DFT-PBEsol gives TaNbO5 in Pm (+1.6% biaxial strain in the (001) plane) (remark: doubtful) an electron effective mass of 0.44 m_e.
DFT-PBE gives Pb2SnTi3O9 in P-3m1 (remark: doubtful) an electron effective mass of 0.65 m_e.
DFT-PBEsol gives zinc hafnium tin oxide (Zn2HfSnO6) in R3 (-1.2% isotropic strain within the (11-20) plane) an electron effective mass of 0.29 m_e.
LDA (VWN) predicts that HfSeS in P-3m1 (+3% biaxial strain parallel to (0001), zero out-of-plane strain) has an electron effective mass of 0.56 m_e.